Relaxed structures from a DFT study of a Si vacancy near the interface of HfO2/SiO2 on Si0.75Ge0.25(001) strained to Si

They can include metastable forms and reference structures, such as a clean host or a free molecule. Learned potentials proposed many of the starting structures, and made any amorphous part.

A periodic cell (Ge44H8Hf66O260Si199), relaxed in HSE06:
577
Lattice="10.8885 10.8885 0 -10.8885 10.8885 0 1.0626 -0.3853 38.1647" pbc="T T T"
O 2.795 2.814 0.131
Si -1.041 9.106 0.08
Si 3.946 3.966 0.244
Si 1.868 7.509 0.241
O -2.227 8.015 0.199
O 2.877 13.465 0.15
O -2.644 19.026 0.176
Si -1.456 20.137 0.225
O 0.415 8.343 0.338
Si 3.631 9.094 0.321
Si -6.782 9.37 0.289
Si 4.008 14.648 0.271
Si 2.003 17.926 0.311
Si 1.589 1.746 0.352
Si -3.482 7.005 0.441
Si 1.54 12.552 0.36
Si -3.747 17.858 0.401
Si -3.346 12.597 0.519
Si 7.485 12.71 0.528
Si -1.771 14.428 0.521
Si -1.754 3.601 0.556
Ge -8.046 10.934 1.541
Si 0.23 19.011 1.502
Si 2.782 5.672 1.597
Ge 5.426 8.13 1.573
Ge -5.191 8.183 1.598
Ge 2.535 10.72 1.642
Si -2.169 10.801 1.592
Si -5.23 13.669 1.603
Si 3.057 16.345 1.643
Si 8.459 10.92 1.652
Si 5.648 13.616 1.672
Ge -2.625 16.265 1.738
Ge 0.038 2.716 1.8
Ge 0.062 13.649 1.789
Ge -2.399 5.484 1.863
Ge 6.898 9.583 2.914
Si 4.177 12.146 2.939
Si -6.599 12.27 2.933
Si -1.105 17.661 2.949
Ge 1.48 4.227 3.019
Si -9.374 9.512 2.958
Ge -3.785 9.615 2.957
Ge 1.542 15.095 3.027
Si -6.504 6.787 3.054
Si 4.214 6.766 3.103
Si -4.003 14.961 3.144
Si -1.157 1.25 3.194
Si -3.922 4.106 3.155
Si -0.866 7.035 3.189
Si 1.205 9.235 3.196
Si -1.104 12.148 3.188
Ge 2.906 2.741 4.342
Si -7.957 8.177 4.325
Si -5.25 10.929 4.34
Ge -2.554 19.032 4.299
Si 5.546 10.888 4.385
Si -2.557 13.576 4.415
Ge 2.895 13.578 4.364
Si 0.169 16.391 4.441
Si -2.557 2.686 4.452
Si 5.581 5.45 4.492
Si -5.24 5.456 4.512
Si 2.859 8.136 4.464
Ge -2.511 8.184 4.457
Si -10.644 10.813 4.471
Si 0.197 5.495 4.55
Si 0.186 10.815 4.587
Si -6.595 9.537 5.729
Si 9.697 9.489 5.74
Si 6.932 12.225 5.743
Si 1.565 17.736 5.724
Si 1.567 1.357 5.79
Si -1.194 4.07 5.824
Si 4.227 4.085 5.796
Si 6.989 6.81 5.794
Si 4.242 9.525 5.806
Si -3.925 12.246 5.758
Si 1.566 12.236 5.847
Si -1.179 14.966 5.774
Si 4.242 14.965 5.764
Si -3.88 6.802 5.861
Si 1.574 6.793 5.876
Si -1.215 9.535 5.903
Si -7.93 10.916 7.138
Ge 8.329 10.866 7.122
Ge -5.298 13.591 7.146
Ge 5.588 13.587 7.144
Ge 2.886 16.349 7.14
Ge 0.159 19.02 7.14
Si 0.195 2.708 7.174
Ge 2.915 5.428 7.241
Si -2.509 5.452 7.209
Ge 0.158 8.13 7.224
Si -5.262 8.189 7.174
Si 5.632 8.168 7.175
Ge -2.595 10.911 7.215
Si 2.939 10.912 7.205
Si 0.177 13.613 7.175
Si -2.52 16.345 7.151
Si -1.178 1.343 8.517
Si -6.601 6.801 8.534
Ge -9.343 9.558 8.514
Ge -3.915 14.998 8.543
Si 1.521 14.987 8.545
Ge -3.925 4.096 8.558
Si 1.518 4.066 8.585
Si -1.193 6.778 8.634
Si 4.317 6.798 8.578
Si -3.93 9.521 8.596
Si 6.987 9.516 8.558
Ge 1.544 9.555 8.584
Si -6.619 12.237 8.582
Si 4.274 12.248 8.6
Si -1.177 12.265 8.558
Si -1.188 17.669 8.573
Si 2.929 2.759 9.919
Ge -7.957 8.161 9.942
Si 8.345 8.165 9.933
Si 0.119 10.887 9.934
Si 5.675 10.899 9.938
Si 11.015 10.872 9.901
Si 2.922 13.674 9.903
Si 0.18 16.327 9.943
Si 5.597 16.347 9.948
Si 0.185 5.424 9.973
Si 5.623 5.451 9.97
Si -2.559 8.172 9.963
Ge 2.95 8.156 9.976
Si -5.239 10.904 9.957
Ge -2.557 13.59 9.972
Ge 8.339 13.563 9.952
Si 1.527 1.366 11.136
Si 1.532 12.278 11.137
Si -1.211 4.089 11.293
Si -3.937 6.815 11.289
Si 1.543 6.789 11.341
Si 6.977 6.819 11.289
Si -6.553 9.538 11.293
Si 4.361 9.547 11.295
Si 9.676 9.527 11.343
Si -1.205 15 11.292
Si 1.534 17.685 11.322
Si 4.288 4.093 11.366
Si -1.222 9.535 11.364
Si -3.915 12.22 11.408
Si 6.982 12.212 11.402
Si 4.28 14.992 11.359
Ge 0.15 2.635 12.548
Ge -7.963 10.97 12.519
Ge 2.939 10.984 12.507
Ge 0.149 13.539 12.549
Ge -2.586 5.46 12.689
Si 2.96 5.518 12.713
Si 0.184 8.168 12.685
Ge -2.572 16.359 12.701
Si 2.951 16.417 12.703
Si 0.183 19.056 12.681
Ge -5.232 8.176 12.754
Ge 5.674 8.178 12.753
Si 8.321 10.845 12.799
Si -2.577 10.854 12.81
Si -5.251 13.607 12.776
Si 5.638 13.609 12.759
Ge 1.543 4.056 13.882
Si -9.274 9.573 13.884
Si 1.624 9.583 13.872
Ge 1.544 14.956 13.885
Si -1.174 6.835 14.069
Si -6.628 12.202 14.075
Si -1.139 12.195 14.066
Si 4.267 12.211 14.071
Si 9.749 12.185 14.066
Si -1.165 17.73 14.081
Si 4.221 6.904 14.188
Si -3.925 14.984 14.16
Si 6.957 14.979 14.154
Si 4.21 17.789 14.19
Ge -3.879 9.507 14.351
Ge 7.021 9.508 14.351
Si 2.615 2.484 15.233
Si -0.002 5.194 15.218
Si 2.621 13.381 15.23
Si 0.005 16.09 15.229
Si 0.526 0.161 15.306
Si -2.205 2.953 15.308
Si 3.241 8.764 15.345
Si 0.532 11.057 15.296
Si -2.199 13.848 15.317
Si -5.067 5.745 15.448
Si -7.655 8.756 15.353
Si -5.858 10.405 15.395
Si 5.039 10.412 15.388
Si 5.829 5.752 15.452
Si -2.657 7.813 15.628
Si 8.238 7.819 15.636
O 1.539 1.365 15.739
O 1.545 12.261 15.732
O -1.103 4.087 15.777
O -1.097 14.981 15.787
O -3.843 6.732 15.888
O 7.052 6.737 15.896
H 0.76 5.802 16.327
H 0.768 16.694 16.34
O 3.046 3.284 16.576
O 8.146 13.08 16.65
O 3.048 14.177 16.577
O 0.294 10.24 16.702
O -2.737 13.081 16.656
O 0.29 21.124 16.714
O 2.466 8.646 16.818
H -5.616 10.83 16.803
H 5.279 10.838 16.796
O 2.463 19.527 16.828
O 5.11 5.392 16.869
O 5.109 16.273 16.869
O -2.003 8.056 17.12
O -1.999 18.951 17.128
Si 1.268 9.357 17.673
Si 1.268 20.243 17.683
Si 2.58 3.371 18.118
Si 2.58 14.26 18.119
O -4.424 14.429 18.062
O 6.463 14.424 18.067
O 1.062 3.973 18.233
O -0.855 5.905 18.163
Si -3.038 13.6 18.156
Si 7.852 13.598 18.151
O 1.061 14.862 18.233
O -0.857 16.795 18.169
Si 5.304 4.641 18.276
Si 5.304 15.526 18.277
Si -1.107 7.491 18.356
O 0.322 8.245 18.366
Si -1.106 18.381 18.364
O 0.324 19.132 18.381
O -1.671 3.465 18.631
O -1.672 14.355 18.637
O -8.225 12.784 18.744
O 2.662 12.784 18.742
O 3.816 4.206 18.784
Si -0.394 4.481 18.802
O -8.933 10.256 18.837
O 1.952 10.257 18.831
O 3.816 15.094 18.786
Si -0.394 15.37 18.805
O -3.433 12.382 19.115
O 7.465 12.375 19.108
O -4.956 5.566 19.447
O 5.931 5.567 19.448
Si -8.835 11.636 19.68
Si 2.051 11.636 19.677
O -1.878 7.737 19.788
O -1.878 18.629 19.795
O 0.552 1.255 20.049
O 0.547 12.144 20.042
O -4.234 10.072 20.131
O 6.662 10.069 20.126
O -0.182 4.711 20.375
Si -3.369 11.432 20.404
Si 7.527 11.429 20.4
O -0.179 15.601 20.377
O -1.777 11.14 20.605
O 9.117 11.136 20.608
Si -4.516 5.186 20.961
O -7.971 11.462 21.026
O 2.912 11.461 21.025
Si -4.517 16.073 20.961
Si -0.509 1.023 21.216
O -3.076 4.533 21.244
Si -0.512 11.912 21.211
O -3.076 15.42 21.241
Si -1.698 7.981 21.383
Hf 5.993 8.792 21.449
Si -1.697 18.871 21.389
Hf -4.899 8.793 21.455
O -5.62 15.049 21.595
O 5.268 15.05 21.595
O -4.522 6.657 21.662
O 6.368 6.656 21.662
O 3.24 5.761 21.827
O -0.537 8.94 21.766
O -3.831 12.096 21.792
O 7.061 12.098 21.784
O 3.239 16.65 21.832
O -0.538 19.829 21.779
Hf -1.186 4.456 21.986
O -6.742 8.229 22.041
O 4.15 8.229 22.044
Hf -1.188 15.346 21.985
O -0.865 2.407 22.057
O -0.867 13.296 22.054
O -1.577 6.569 22.231
O -3.044 8.553 22.198
O 7.843 8.554 22.201
O -1.579 17.457 22.232
O 2.844 3.148 22.33
O 1.553 7.708 22.303
O 2.844 14.039 22.33
O 1.551 18.596 22.314
Si 3.877 4.37 22.353
Si 3.879 15.26 22.354
O 0.146 0.275 22.497
Si 3.011 7.19 22.528
O 0.144 11.164 22.49
Si 3.01 18.079 22.533
O -5.481 10.256 22.736
O 5.41 10.258 22.726
Hf -7.759 11.925 22.934
Hf 3.129 11.925 22.933
O 0.381 4.801 23.308
Hf 0.692 9.236 23.282
O 0.379 15.693 23.304
Hf 0.694 20.125 23.293
O -8.298 9.96 23.445
O 2.588 9.958 23.439
Hf -3.319 6.632 23.483
Hf -3.32 17.52 23.484
Hf -4.317 11.735 23.682
Hf 6.572 11.74 23.672
O -6.005 12.824 23.734
O 4.888 12.831 23.723
O 1.579 1.82 23.88
O 1.576 12.708 23.875
O 3.832 4.602 24.007
O -4.425 5.008 23.987
O 3.834 15.489 24.009
O -4.427 15.894 23.981
Hf -0.457 1.543 24.111
O -2.042 4.863 24.105
Hf -0.46 12.433 24.104
O -2.043 15.753 24.106
O 3.342 7.21 24.2
O -5.015 7.607 24.205
O 5.874 7.606 24.206
O -2.492 12.873 24.158
O 8.401 12.873 24.16
O 3.343 18.1 24.205
Hf 1.837 3.83 24.335
Hf -6.45 9.194 24.286
Hf 4.441 9.192 24.273
Hf 1.834 14.719 24.329
O 0.567 7.826 24.81
O 0.568 18.719 24.823
Hf -0.47 6.033 24.883
O -2.169 7.438 24.94
O -0.26 10.611 24.884
O 10.639 10.614 24.898
Hf -0.469 16.922 24.883
O -2.164 18.33 24.936
O 6.216 10.159 25.041
Hf 5.036 5.915 25.147
O -4.676 10.154 25.052
Hf 5.034 16.806 25.149
O -7.182 11.219 25.231
O 3.707 11.228 25.206
Hf -3.397 14.496 25.171
Hf 7.495 14.497 25.175
O 0.112 3.062 25.421
O 0.11 13.956 25.412
O 1.369 5.485 25.612
O 1.369 16.373 25.61
O -4.321 12.564 25.686
O 6.569 12.567 25.679
Hf -6.357 13.075 25.867
Hf 4.532 13.084 25.856
O 2.707 13.897 26.046
O 2.709 3.007 26.052
O -5.31 14.895 26.09
O 5.58 14.897 26.092
Hf 2.153 7.318 26.158
O -7.185 8.771 26.186
O 3.702 8.779 26.172
Hf 2.15 18.203 26.17
O -4.198 6.269 26.489
O 6.699 6.265 26.481
O 3.751 6.026 26.665
O -2.288 9.766 26.673
O 8.607 9.772 26.676
O 3.748 16.912 26.668
O -1.107 5.994 26.76
O -1.105 16.888 26.761
Hf -2.595 7.582 26.938
Hf 8.301 7.581 26.932
Hf -0.371 10.433 26.937
Hf -4.07 10.642 26.913
Hf 6.824 10.655 26.898
O 1.458 0.771 27.022
O 1.271 9.123 27.012
Hf 10.526 10.427 26.952
Hf 3.012 10.479 27.045
O 1.446 11.665 27
O 1.28 20.008 27.034
O -2.908 3.752 27.072
Hf -7.871 10.467 27.073
O -2.907 14.643 27.065
O -0.958 1.454 27.209
O -0.968 12.349 27.188
Hf 0.937 2.709 27.321
Hf 0.933 13.603 27.313
O -6.198 11.783 27.508
O 4.684 11.792 27.492
O -4.387 8.822 27.722
O 6.5 8.826 27.691
Hf -4.38 4.92 28.057
Hf -4.38 15.805 28.053
O 1.949 6.911 28.216
O -0.919 7.932 28.171
O 1.935 17.785 28.225
O -0.915 18.824 28.175
O -3.631 12.025 28.34
O 7.258 12.035 28.332
O -0.505 3.911 28.358
O -0.506 14.804 28.355
O 2.236 3.795 28.48
Hf -2.02 13.386 28.529
Hf 8.872 13.386 28.542
O 2.241 14.671 28.475
O -5.983 14.567 28.628
O 4.91 14.574 28.632
Hf 3.378 5.475 28.652
O -2.865 6.172 28.703
Hf 3.376 16.355 28.652
O -2.866 17.066 28.701
Hf -0.934 5.854 28.895
Hf -0.934 16.748 28.902
O -5.676 6.398 29.005
O 5.224 6.4 28.995
O -8.112 9.707 29.036
O 2.759 9.734 29.002
O -0.277 10.332 29.013
O 10.625 10.326 29.033
Hf 0.83 8.516 29.109
Hf 0.832 19.396 29.136
Hf -5.295 12.767 29.361
Hf 5.601 12.778 29.363
O 0.929 1.868 29.52
Hf 5.787 8.341 29.518
O 0.917 12.757 29.508
Hf -5.125 8.334 29.553
O -3.594 14.351 29.562
O 7.3 14.354 29.577
O -5.486 10.48 29.812
O 5.41 10.497 29.788
O 3.732 12.408 30.047
O -7.158 12.39 30.057
O 0.191 6.928 30.246
O 0.174 17.824 30.27
Hf 2.366 2.971 30.36
O -1.626 12.757 30.417
O 9.271 12.754 30.428
Hf 2.349 13.859 30.36
O 2.913 5.1 30.54
O -3.516 8.201 30.533
O 7.397 8.253 30.511
O 2.884 15.993 30.534
Hf 3.604 10.383 30.642
Hf -7.281 10.36 30.688
Hf -0.001 11.373 30.732
Hf 10.899 11.374 30.743
O -1.334 4.644 30.918
O -1.343 15.529 30.913
O 4.403 8.484 30.985
O 0.905 9.359 31.013
O 0.912 20.241 31.045
O -6.471 8.478 31.067
O -5.035 13.378 31.403
O 5.858 13.385 31.414
Hf -2.957 14.117 31.549
Hf 7.936 14.126 31.568
O 1.941 11.749 31.744
O 1.954 0.835 31.765
O 1.079 3.673 31.823
O 1.063 14.569 31.827
Si -0.288 4.482 32.126
Si -3.156 8.391 32.093
Si 7.729 8.419 32.08
Si -0.307 15.375 32.13
O 3.517 3.377 32.226
Hf 0.294 7.842 32.25
O 3.515 14.28 32.216
O -3.806 15.805 32.223
O -3.792 4.908 32.292
O -1.697 7.818 32.319
O -1.708 18.733 32.344
Hf 0.281 18.749 32.304
O 2.416 7.202 32.379
O -1.004 11.004 32.433
O 9.891 10.982 32.438
O 2.405 18.093 32.426
O -3.396 9.936 32.471
O 7.478 9.952 32.494
Hf 2.54 5.182 32.623
Hf 2.512 16.067 32.62
Si -6.052 13.477 32.678
Si 4.829 13.489 32.681
O 0.383 5.793 32.776
O 3.228 9.848 32.784
O -3.08 12.588 32.786
O 7.825 12.591 32.799
O 0.352 16.694 32.774
O -4.349 7.58 32.931
O 6.514 7.589 32.871
O -7.669 9.831 32.868
Hf 4.096 7.965 33.024
O -6.632 11.999 33.045
O 4.245 12.014 33.045
O 4.748 5.957 33.066
Hf -6.825 7.943 33.132
Si -2.474 11.133 33.083
Si 8.427 11.135 33.095
Si 2.743 11.357 33.127
O 4.754 16.842 33.127
O -1.097 3.569 33.231
Si 6.392 5.94 33.224
Si -8.14 11.353 33.156
O -1.113 14.46 33.236
Si -4.488 5.938 33.288
O 0.295 8.759 34.003
O -5.458 14.191 34.018
O 5.409 14.19 34.034
O 0.295 19.591 34.101
O 1.921 0.772 34.469
O 1.92 11.635 34.452
O 2.577 5.255 34.593
O 2.443 16.083 34.578
O -3.693 16.733 34.636
O -3.693 5.846 34.713
O -2.646 10.951 34.703
O 8.292 10.956 34.719
Si -0.891 3.425 34.891
O 3.453 7.754 34.885
Si -0.901 14.297 34.895
O 3.418 18.493 34.986
O 0.635 2.881 35.24
O 0.621 13.738 35.236
O -1.227 4.907 35.417
O -1.602 7.468 35.353
Si -0.106 8.14 35.421
O -2.086 13.367 35.435
O 8.802 13.393 35.425
O -1.257 15.773 35.433
O -1.626 18.327 35.403
O 3.484 2.515 35.498
Si 2.519 6.574 35.519
O 3.474 13.369 35.513
Si -0.136 19.005 35.532
Si 1.957 1.937 35.604
Si -2.357 6.064 35.627
Si 1.943 12.792 35.599
Si 5.097 13.632 35.551
Si -5.785 13.689 35.552
Si -2.402 16.926 35.612
Si 2.444 17.329 35.603
O 0.964 6.969 35.712
Si -3.082 12.115 35.733
Si 7.819 12.128 35.724
O 6.205 12.428 35.652
O -4.685 12.48 35.709
O 0.939 17.856 35.886
O -0.013 9.19 36.677
O 5.401 14.588 36.837
O -5.511 14.704 36.798
O -0.108 20.059 36.796
O 3.013 6.257 37.028
O 1.864 1.244 37.061
H 5.118 9.19 37.142
O 1.836 12.094 37.054
O 2.849 16.753 37.069
O -3.036 16.85 37.101
O -2.882 6.018 37.16
H -5.122 9.555 37.218
O -2.756 11.622 37.225
O 8.125 11.693 37.236
H -0.204 3.625 37.388
H -0.204 14.461 37.365
O -6.832 7.87 38.032
